Relaxed structures from a DFT study of interstitial Si at the Si core of the 90° Shockley partial in SiC (F-43m)

They can include metastable forms and reference structures, such as a clean host or a free molecule. Learned potentials proposed many of the starting structures, and made any amorphous part.

The defect in the dipole's cell (C288Si289, charge +1, net moment 1 μB), relaxed in r2SCAN:
577
Lattice="15.0888 -15.1411 0.0158 16.9147 15.1411 -0.0209 0 0 12.3218" pbc="T T T"
Si 17.439 -12.278 0.017
C 12.052 -10.419 0.013
C 17.387 -10.393 0.011
Si 13.832 -9.78 0.012
Si 19.137 -9.733 0.008
C 8.443 -7.887 0.019
C 13.822 -7.885 0.008
Si 10.242 -7.251 0.007
Si 15.606 -7.254 0.006
C 20.927 -5.379 0.005
Si 22.7 -4.785 0.021
Si 6.592 -4.722 0.007
C 22.754 -2.901 0.022
C 27.843 -2.921 0.007
C 6.515 -2.831 0.002
Si 2.867 -2.197 0.016
C 2.584 -0.309 0.022
Si 11.028 0.469 0.006
C 27.264 2.154 0.006
C 5.843 2.266 0.011
Si 29.038 2.826 -0.004
C 18.153 4.733 -0.002
C 23.549 4.68 0.029
C 12.857 4.754 0
Si 25.351 5.325 0.006
Si 14.626 5.373 -0.002
Si 19.95 5.353 0.004
C 9.336 7.231 -0.002
C 14.632 7.249 0.004
C 19.964 7.25 0.002
Si 11.101 7.847 0.018
Si 16.398 7.885 -0.001
Si 21.753 7.88 0.008
C 11.079 9.709 0.046
C 16.36 9.771 -0.004
C 21.725 9.781 0
Si 12.825 10.351 0.004
Si 18.124 10.406 -0.006
C 18.025 12.295 -0.014
Si 14.467 12.904 -0.017
Si 8.345 -2.283 0.071
Si 5.941 0.383 0.111
Si 23.545 2.754 0.065
Si 24.524 -2.325 0.169
C 25.057 -0.503 0.605
C 7.537 -0.405 0.626
C 26.589 -0.497 1.317
C 13.045 -12.939 1.549
C 20.017 -10.354 1.54
C 16.489 -7.882 1.546
C 21.772 -7.88 1.539
Si 12.93 -7.259 1.549
Si 23.544 -7.293 1.549
Si 18.257 -7.245 1.545
C 12.969 -5.356 1.545
C 18.292 -5.366 1.541
Si 9.378 -4.707 1.544
Si 14.775 -4.732 1.542
Si 20.067 -4.749 1.543
C 20.152 -2.867 1.536
C 9.434 -2.795 1.534
C 14.885 -2.839 1.539
Si 11.331 -2.17 1.523
Si 16.704 -2.204 1.532
C 22.176 -0.382 1.486
C 16.947 -0.318 1.516
Si 13.495 0.332 1.54
Si 18.771 0.313 1.492
Si 30.164 0.309 1.513
C 3.229 2.24 1.545
C 13.639 2.219 1.533
C 18.964 2.2 1.523
Si 15.427 2.85 1.533
Si 20.798 2.804 1.531
Si 4.949 2.926 1.534
Si 10.187 2.909 1.546
C 15.491 4.735 1.538
C 20.847 4.709 1.542
C 26.243 4.662 1.541
C 10.209 4.766 1.539
Si 6.686 5.408 1.515
Si 11.982 5.37 1.543
Si 17.274 5.367 1.538
C 17.288 7.257 1.54
Si 13.744 7.868 1.545
Si 19.068 7.888 1.54
C 13.71 9.744 1.548
C 19.036 9.783 1.537
Si 15.459 10.391 1.536
Si 20.814 10.427 1.538
C 15.366 12.277 1.525
Si 17.103 12.928 1.526
C 16.878 14.821 1.521
Si 14.803 -12.296 1.554
C 14.733 -10.407 1.551
Si 11.13 -9.811 1.554
Si 16.498 -9.768 1.551
C 11.131 -7.893 1.55
Si 7.543 -7.243 1.562
C 23.541 -5.447 1.557
C 7.549 -5.308 1.551
Si 25.291 -4.84 1.623
C 3.814 -2.82 1.561
Si 21.927 -2.271 1.551
Si 26.964 -2.332 1.554
Si 5.593 -2.123 1.567
C 11.697 -0.29 1.55
C 5.125 -0.25 1.637
Si 3.369 0.349 1.581
C 8.413 2.341 1.563
Si 26.267 2.723 1.553
Si 22.654 5.325 1.568
C 11.983 7.233 1.555
C 22.666 7.248 1.551
C 25.263 -2.998 1.713
C 24.384 2.106 1.656
Si 23.923 0.231 1.868
Si 8.147 0.563 1.958
C 19.554 -0.334 3.049
C 29.273 -0.339 3.014
Si 21.347 0.27 3.015
Si 27.398 0.261 2.964
C 15.699 -12.925 3.097
Si 17.441 -12.275 3.101
C 12.048 -10.427 3.091
C 17.385 -10.395 3.094
Si 13.83 -9.785 3.09
Si 19.136 -9.747 3.09
C 8.443 -7.891 3.099
C 13.823 -7.89 3.087
C 19.127 -7.88 3.086
Si 10.242 -7.251 3.094
Si 15.606 -7.256 3.085
Si 20.89 -7.266 3.082
C 15.648 -5.366 3.081
C 20.903 -5.412 3.083
C 10.269 -5.332 3.092
Si 22.669 -4.843 3.09
Si 12.088 -4.715 3.087
Si 17.433 -4.733 3.08
Si 6.65 -4.643 3.095
C 22.678 -3.018 3.087
C 27.846 -2.906 3.102
C 12.173 -2.81 3.086
C 17.54 -2.846 3.073
C 6.646 -2.658 3.096
Si 2.853 -2.196 3.092
Si 14.035 -2.197 3.08
Si 19.331 -2.22 3.072
Si 8.604 -2.14 3.084
C 2.571 -0.306 3.116
C 14.301 -0.312 3.083
Si 0.788 0.323 3.088
Si 16.116 0.324 3.068
Si 10.914 0.36 3.102
Si 5.944 0.536 3.129
C 11.021 2.237 3.076
C 16.288 2.212 3.068
C 21.661 2.157 3.094
C 27.24 2.16 3.066
C 5.799 2.385 3.09
Si 18.092 2.842 3.067
Si 29.027 2.815 3.063
Si 12.799 2.858 3.078
Si 7.541 3.021 3.077
C 12.845 4.734 3.082
C 18.16 4.736 3.075
C 23.546 4.679 3.129
C 7.565 4.844 3.072
Si 25.352 5.321 3.089
Si 9.341 5.407 3.075
Si 14.62 5.364 3.08
Si 19.958 5.358 3.081
C 14.627 7.243 3.084
C 9.337 7.255 3.081
C 19.977 7.265 3.08
Si 11.107 7.848 3.1
Si 16.395 7.881 3.08
Si 21.771 7.903 3.086
C 11.09 9.698 3.128
C 16.357 9.768 3.077
C 21.762 9.83 3.077
Si 12.826 10.357 3.093
Si 18.12 10.405 3.074
C 18.018 12.293 3.068
Si 14.461 12.914 3.057
C 9.189 -0.308 3.151
Si 23.534 2.755 3.185
Si 24.359 -2.348 3.265
C 23.848 -0.515 3.729
C 22.31 -0.501 4.401
Si 8.226 0.522 4.447
C 26.733 -0.383 4.55
C 13.03 -12.941 4.627
Si 14.795 -12.3 4.633
C 14.728 -10.41 4.633
C 20.018 -10.347 4.643
Si 11.15 -9.791 4.634
Si 16.494 -9.769 4.633
C 11.145 -7.888 4.629
C 16.485 -7.885 4.628
C 21.77 -7.86 4.629
Si 12.937 -7.256 4.626
Si 23.544 -7.276 4.638
Si 7.545 -7.239 4.639
Si 18.254 -7.247 4.625
C 12.978 -5.358 4.62
C 18.287 -5.371 4.622
C 23.544 -5.425 4.643
C 7.552 -5.303 4.635
Si 20.06 -4.76 4.621
Si 9.374 -4.687 4.64
Si 14.781 -4.733 4.62
C 20.139 -2.889 4.616
C 3.811 -2.819 4.625
C 14.895 -2.843 4.613
Si 21.91 -2.326 4.608
Si 26.959 -2.274 4.632
Si 11.325 -2.16 4.648
Si 16.708 -2.203 4.613
Si 5.583 -2.143 4.626
C 16.949 -0.317 4.605
Si 3.416 0.348 4.638
Si 13.485 0.336 4.635
Si 18.752 0.317 4.594
Si 30.139 0.306 4.577
C 3.241 2.238 4.629
C 13.652 2.221 4.614
C 18.953 2.207 4.611
C 8.423 2.342 4.591
Si 20.779 2.82 4.618
Si 26.337 2.802 4.639
Si 4.954 2.931 4.641
Si 10.204 2.921 4.608
Si 15.436 2.85 4.611
C 15.497 4.737 4.617
C 20.841 4.721 4.626
C 26.279 4.706 4.624
C 10.211 4.776 4.61
Si 22.648 5.339 4.649
Si 6.681 5.432 4.614
Si 11.987 5.376 4.625
Si 17.279 5.368 4.617
C 11.986 7.237 4.637
C 17.291 7.258 4.619
C 22.665 7.258 4.631
Si 13.748 7.868 4.626
Si 19.071 7.888 4.62
C 13.715 9.74 4.627
C 19.038 9.784 4.614
Si 15.46 10.395 4.616
Si 20.816 10.426 4.615
C 15.365 12.283 4.604
Si 17.102 12.93 4.605
C 16.866 14.822 4.596
Si 25.301 -4.825 4.682
C 25.278 -2.975 4.739
C 9.418 -2.76 4.655
C 5.211 -0.257 4.659
C 11.663 -0.276 4.666
C 24.556 2.139 4.741
Si 24.988 0.257 4.954
C 7.771 -0.306 6.01
Si 21.521 0.261 6.044
Si 8.324 -2.173 6.118
Si 19.343 -2.217 6.148
C 14.336 -0.317 6.147
C 19.644 -0.336 6.094
C 29.354 -0.342 6.133
Si 16.122 0.324 6.142
Si 27.563 0.261 6.085
C 21.693 2.159 6.135
C 11.09 2.36 6.146
Si 7.569 2.965 6.135
C 7.569 4.81 6.14
C 18.031 12.301 6.147
Si 14.468 12.906 6.146
C 15.7 -12.926 6.174
Si 17.442 -12.279 6.179
C 12.053 -10.422 6.175
C 17.386 -10.393 6.174
Si 13.832 -9.781 6.174
Si 19.133 -9.728 6.172
C 8.445 -7.886 6.179
C 13.824 -7.887 6.169
C 19.131 -7.859 6.168
Si 10.246 -7.256 6.169
Si 15.607 -7.254 6.168
Si 20.898 -7.236 6.166
C 15.649 -5.364 6.163
C 20.925 -5.37 6.167
C 10.283 -5.348 6.158
Si 22.7 -4.781 6.182
Si 6.599 -4.703 6.174
Si 12.1 -4.727 6.16
Si 17.435 -4.731 6.162
C 22.754 -2.898 6.183
C 27.844 -2.918 6.169
C 6.522 -2.807 6.17
C 12.214 -2.834 6.153
C 17.545 -2.843 6.154
Si 2.873 -2.195 6.174
Si 14.054 -2.2 6.154
C 2.624 -0.305 6.187
Si 0.804 0.323 6.163
Si 6.022 0.382 6.197
Si 10.972 0.509 6.23
C 16.29 2.213 6.152
C 27.264 2.154 6.169
C 5.862 2.273 6.162
Si 18.09 2.846 6.151
Si 23.545 2.755 6.225
Si 29.039 2.825 6.159
Si 12.844 2.908 6.152
C 18.157 4.736 6.159
C 23.549 4.681 6.19
C 12.873 4.77 6.162
Si 25.352 5.326 6.167
Si 9.34 5.399 6.151
Si 14.636 5.383 6.16
Si 19.953 5.356 6.164
C 9.337 7.248 6.158
C 14.638 7.258 6.165
C 19.968 7.255 6.163
Si 11.104 7.856 6.179
Si 16.403 7.89 6.16
Si 21.756 7.886 6.168
C 11.081 9.715 6.207
C 16.364 9.776 6.156
C 21.731 9.79 6.158
Si 12.827 10.355 6.166
Si 18.128 10.411 6.154
Si 24.524 -2.324 6.33
C 25.056 -0.501 6.767
Si 8.865 0.519 7.227
C 26.587 -0.496 7.479
C 9.423 -2.761 7.611
C 22.174 -0.38 7.648
C 8.457 2.319 7.627
C 13.049 -12.938 7.711
Si 14.807 -12.296 7.716
C 14.734 -10.407 7.714
C 20.02 -10.354 7.699
Si 11.131 -9.813 7.715
Si 16.499 -9.768 7.714
C 11.134 -7.899 7.71
C 16.489 -7.883 7.709
C 21.769 -7.865 7.7
Si 12.932 -7.261 7.709
Si 23.543 -7.285 7.711
Si 7.546 -7.238 7.721
Si 18.257 -7.244 7.709
C 12.974 -5.361 7.704
C 18.292 -5.364 7.704
C 23.541 -5.442 7.719
C 7.553 -5.303 7.708
Si 9.376 -4.684 7.672
Si 14.779 -4.733 7.703
Si 20.066 -4.747 7.708
C 20.152 -2.865 7.699
C 3.822 -2.814 7.719
C 14.894 -2.841 7.698
Si 21.927 -2.27 7.713
Si 26.964 -2.33 7.716
Si 11.354 -2.159 7.668
Si 16.71 -2.202 7.693
Si 5.602 -2.148 7.729
C 11.794 -0.297 7.689
C 16.965 -0.317 7.674
Si 3.458 0.348 7.728
Si 13.54 0.331 7.689
Si 18.78 0.313 7.652
Si 30.171 0.31 7.675
C 3.247 2.233 7.7
C 13.661 2.222 7.691
C 18.969 2.202 7.685
Si 26.266 2.723 7.714
Si 20.8 2.806 7.692
Si 4.96 2.921 7.688
Si 15.439 2.854 7.694
Si 10.213 2.957 7.679
C 15.5 4.739 7.699
C 20.849 4.711 7.703
C 26.243 4.662 7.701
C 10.22 4.801 7.697
Si 22.655 5.327 7.729
Si 6.681 5.428 7.672
Si 11.994 5.386 7.702
Si 17.28 5.371 7.699
C 11.989 7.245 7.715
C 17.292 7.261 7.701
C 22.668 7.252 7.711
Si 13.75 7.875 7.706
Si 19.072 7.892 7.701
C 13.714 9.75 7.709
C 19.041 9.788 7.698
Si 15.463 10.396 7.697
Si 20.82 10.429 7.698
C 15.371 12.281 7.686
Si 17.109 12.93 7.687
C 16.893 14.822 7.682
Si 25.292 -4.837 7.785
C 5.301 -0.257 7.771
C 24.384 2.106 7.817
C 25.263 -2.996 7.875
Si 23.922 0.232 8.029
C 9.186 -0.294 8.858
Si 27.398 0.262 9.124
C 13.823 -7.889 9.249
C 19.128 -7.882 9.248
Si 15.606 -7.255 9.248
Si 20.891 -7.267 9.247
Si 10.241 -7.247 9.246
C 15.647 -5.366 9.244
C 20.903 -5.413 9.248
C 10.267 -5.323 9.23
Si 12.089 -4.716 9.239
Si 17.433 -4.732 9.243
C 22.677 -3.019 9.249
C 12.181 -2.816 9.234
C 17.54 -2.845 9.237
C 6.654 -2.663 9.246
Si 14.044 -2.194 9.234
Si 19.331 -2.219 9.236
Si 8.614 -2.113 9.171
C 14.344 -0.312 9.234
C 19.554 -0.332 9.214
C 29.274 -0.339 9.172
Si 0.817 0.324 9.24
Si 10.931 0.349 9.185
Si 16.136 0.325 9.227
Si 21.347 0.27 9.178
C 11.026 2.24 9.209
C 16.295 2.214 9.232
C 27.24 2.16 9.227
C 5.806 2.367 9.237
Si 18.095 2.844 9.23
Si 29.028 2.815 9.224
Si 12.803 2.86 9.226
Si 7.554 2.994 9.165
C 12.849 4.737 9.239
C 18.162 4.737 9.237
C 7.569 4.83 9.197
Si 25.352 5.322 9.248
Si 9.341 5.408 9.232
Si 14.623 5.366 9.238
Si 19.959 5.359 9.242
C 14.63 7.245 9.244
C 9.337 7.256 9.242
C 19.978 7.266 9.241
Si 16.397 7.884 9.24
Si 21.773 7.904 9.247
C 16.36 9.771 9.238
C 21.765 9.832 9.238
Si 18.124 10.407 9.236
C 18.027 12.297 9.229
Si 14.463 12.915 9.218
C 15.709 -12.926 9.256
Si 17.453 -12.282 9.261
C 12.049 -10.427 9.253
C 17.39 -10.4 9.254
Si 13.83 -9.784 9.252
Si 19.14 -9.752 9.251
C 8.444 -7.891 9.258
Si 22.669 -4.844 9.253
Si 6.657 -4.643 9.253
C 27.847 -2.905 9.263
Si 2.868 -2.199 9.255
C 2.628 -0.305 9.26
Si 5.977 0.513 9.346
C 21.661 2.157 9.256
Si 23.534 2.755 9.346
C 23.546 4.68 9.29
Si 11.107 7.849 9.261
C 11.09 9.699 9.289
Si 12.826 10.358 9.254
Si 24.358 -2.349 9.427
C 23.847 -0.515 9.891
Si 8.146 0.594 10.024
C 22.309 -0.502 10.564
C 26.733 -0.384 10.709
Si 30.142 0.306 10.731
C 8.414 2.357 10.682
Si 10.187 2.906 10.74
C 16.873 14.821 10.742
C 13.032 -12.942 10.785
Si 14.798 -12.3 10.792
C 14.729 -10.41 10.793
C 20.024 -10.357 10.8
Si 11.148 -9.787 10.794
Si 16.496 -9.771 10.792
C 11.141 -7.88 10.788
C 16.486 -7.885 10.788
C 21.776 -7.881 10.788
Si 12.935 -7.252 10.787
Si 23.546 -7.284 10.8
Si 7.545 -7.243 10.798
Si 18.254 -7.249 10.786
C 12.973 -5.354 10.781
C 18.287 -5.372 10.784
C 23.544 -5.431 10.806
C 7.552 -5.312 10.792
Si 20.06 -4.763 10.784
Si 25.3 -4.828 10.844
Si 9.37 -4.694 10.777
Si 14.777 -4.731 10.782
C 20.138 -2.891 10.779
C 3.817 -2.824 10.79
C 9.415 -2.763 10.771
C 14.889 -2.84 10.777
Si 21.909 -2.327 10.771
Si 26.959 -2.275 10.793
Si 5.595 -2.151 10.788
Si 11.333 -2.168 10.787
Si 16.705 -2.202 10.777
C 11.696 -0.287 10.758
C 16.948 -0.317 10.775
Si 3.422 0.339 10.82
Si 13.503 0.333 10.758
Si 18.751 0.317 10.76
C 3.246 2.231 10.792
C 13.642 2.22 10.772
C 18.952 2.206 10.775
Si 20.779 2.82 10.78
Si 26.337 2.803 10.799
Si 4.962 2.921 10.795
Si 15.431 2.85 10.771
C 15.494 4.735 10.778
C 20.84 4.72 10.787
C 26.278 4.707 10.784
C 10.213 4.766 10.766
Si 22.648 5.337 10.81
Si 6.693 5.401 10.766
Si 11.983 5.371 10.781
Si 17.277 5.366 10.778
C 11.985 7.233 10.797
C 17.289 7.256 10.78
C 22.664 7.256 10.792
Si 13.746 7.866 10.786
Si 19.07 7.887 10.781
C 13.714 9.739 10.788
C 19.038 9.782 10.776
Si 15.46 10.394 10.777
Si 20.816 10.423 10.778
C 15.366 12.283 10.764
Si 17.104 12.929 10.764
C 25.278 -2.977 10.9
C 5.215 -0.273 10.858
C 24.557 2.139 10.902
Si 24.989 0.257 11.114
Si 8.949 -0.133 11.904
Si 21.519 0.26 12.207
Si 27.563 0.26 12.243
C 15.696 -12.927 12.334
C 19.133 -7.864 12.327
Si 20.902 -7.25 12.325
C 15.646 -5.363 12.324
C 10.272 -5.335 12.321
Si 12.092 -4.722 12.322
Si 17.433 -4.732 12.323
C 12.196 -2.825 12.318
C 17.542 -2.843 12.317
Si 14.041 -2.199 12.317
Si 19.341 -2.218 12.31
C 14.299 -0.313 12.313
C 19.641 -0.337 12.259
C 29.356 -0.343 12.288
Si 0.786 0.32 12.318
Si 16.105 0.324 12.307
C 16.28 2.212 12.314
C 21.692 2.158 12.297
C 11.041 2.316 12.309
Si 18.084 2.844 12.312
Si 7.569 2.902 12.287
Si 12.816 2.891 12.314
C 7.576 4.766 12.302
Si 9.34 5.376 12.311
